DFT results

## tetragonal Sr₃Ti₂O₇(001) covered by cubic Rh(100)
r²SCAN+rVV10 results
shortest interatomic distance across the interface: 2.18 Å
interfacial dipole energy: 3.21 eV

## orthorhombic SrH₂(001) on cubic CdS(110)
r²SCAN+rVV10 with HSE06 band edges results
VBO (SrH₂ − CdS): -0.0772 eV
CBO (SrH₂ − CdS): 2.02 eV

## cubic Ca₃BiN(110) covered by cubic Na₂Te(110)
r²SCAN+rVV10 results
work of separation: 0.609 J/m²
shortest interatomic distance across the interface: 3.09 Å
interfacial dipole energy: 0.875 eV

## Fm-3m Al(110) on R3m InSe(0001)
r²SCAN+rVV10 with HSE06 band edges results
remark: this method failed a lab check: a barrier's change between two metals on one substrate
Schottky barrier to the conduction band: -0.245 eV
Schottky barrier to the valence band: 1.37 eV

## tetragonal ZrS(001)/cubic CdO(100) interface
r²SCAN+rVV10 with HSE06 band edges results
remark: this method failed a lab check: a barrier's change between two metals on one substrate
Schottky barrier to the conduction band: -1.01 eV
Schottky barrier to the valence band: 1.89 eV

## Si0.53125Ge0.46875/Si on Si0.53125Ge0.46875(001)
HSE06 + spin-orbit coupling results
CBO (Si − Si₀.₅₃₁₂₅Ge₀.₄₆₈₇₅): -0.410 eV
VBO (Si₀.₅₃₁₂₅Ge₀.₄₆₈₇₅ − Si): 0.249 eV
calculated band gap of Si₀.₅₃₁₂₅Ge₀.₄₆₈₇₅: 0.975 eV
calculated band gap of Si: 0.814 eV

## tetragonal BaTe₃(001) covered by tetragonal NbGa₃(001)
r²SCAN+rVV10 results
shortest interatomic distance across the interface: 2.63 Å
interfacial dipole energy: -0.603 eV

## La3YO6 [R-3], (21-34) surface
DFT (r2SCAN) results
surface energy: 1.0 J/m²

## ErAs/Si(001)
r²SCAN with HSE06 band edges results
remark: this method failed a lab check: a barrier's change between two nitrides or other such compounds on Si or Ge; 4f levels left out
Schottky barrier to the conduction band: 0.237 eV
Schottky barrier to the valence band: 0.882 eV

## tetragonal ZnGeP₂(110) on hexagonal BN(0001)
r²SCAN+rVV10 with HSE06 band edges results
VBO (ZnGeP₂ − BN): 1.19 eV
CBO (ZnGeP₂ − BN): -2.46 eV

## vertical PbO/SnS₂ heterostructure of monolayers
r²SCAN+rVV10 results
remark: unreliable, as it has next to no gap
binding energy Eb: 11.1 meV/Å²
d_interlayer: 3.61 Å
interface dipole potential step: -0.413 eV

## Ru/ZnSe(001)
r²SCAN with HSE06 band edges results
remark: this method failed a lab check: a barrier's change between two contacts on one III–V crystal; this method failed a lab check: a barrier's change between two nitrides or other such compounds on Si or Ge
Schottky barrier to the conduction band: 1.56 eV
Schottky barrier to the valence band: 0.728 eV

## R-3 CaSnO3(01-12) on P63mc ZnO(10-10)
r²SCAN+rVV10 with HSE06 band edges results
VBO (CaSnO₃ − ZnO): -0.921 eV
CBO (CaSnO₃ − ZnO): 1.36 eV

## monoclinic As₂Te₃(001) covered by rhombohedral Bi₂GeTe₄(0001)
r²SCAN+rVV10 results
work of separation: 0.302 J/m²
shortest interatomic distance across the interface: 3.33 Å
interfacial dipole energy: -0.0517 eV

## I41/amd BaCu2O2(100) on P63/mmc LiNbO2(0001)
r²SCAN+rVV10 with HSE06 band edges results
VBO (BaCu₂O₂ − LiNbO₂): -1.61 eV
CBO (BaCu₂O₂ − LiNbO₂): -1.38 eV

## LaPt2Al5 [Immm]
DFT (r2SCAN) results
remark: the crystal is unstable
exothermicity of the reaction with Mg(s): 0.32 eV per Mg atom

## Mg₂ZnS₃ (magnesium zinc sulfide) [Cc]
an estimate of the branch point (r²SCAN+rVV10) results
E_CNL − EV: 2.15 eV

## monoclinic MgV₂O₆(001) covered by cubic AlAs(110)
r²SCAN+rVV10 results
work of separation: 0.663 J/m²
shortest interatomic distance across the interface: 1.83 Å
interfacial dipole energy: 0.603 eV

## cubic Rb₂TeCl₆(100) covered by hexagonal CdSe(101̄0), lattice match 3
r²SCAN+rVV10 results
work of separation: 0.257 J/m²
shortest interatomic distance across the interface: 2.69 Å
interfacial dipole energy: 1.82 eV

## tetragonal Ti₅Se₄(110) covered by cubic YNi₂(110)
r²SCAN+rVV10 results
work of separation: 2.22 J/m²
shortest interatomic distance across the interface: 2.19 Å
contact potential difference (CPD): 0.414 eV

## P4/nmm ThOSe(001) on P4mm BaTiO3(100)
r²SCAN+rVV10 results
work of separation: 0.677 J/m²
shortest interatomic distance across the interface: 2.78 Å
interfacial dipole energy: -0.856 eV

## cubic ZrN(100) covered by hexagonal Hf(101̄0)
r²SCAN+rVV10 results
work of separation: 3.10 J/m²
shortest interatomic distance across the interface: 2.30 Å
contact potential difference (CPD): 1.79 eV

## Be on BeTe(110)
r²SCAN with HSE06 band edges results
remark: this method failed a lab check: a barrier's change between two contacts on one III–V crystal; this method failed a lab check: a barrier's change between two nitrides or other such compounds on Si or Ge
Schottky barrier to the conduction band: 1.13 eV
Schottky barrier to the valence band: 1.28 eV

## vertical CF/PdSe₂ heterostructure of monolayers
r²SCAN+rVV10 with HSE06 band edges results
remark: this method failed a lab check: barrier for holes
VBO (PdSe₂ − CF): 3.00 eV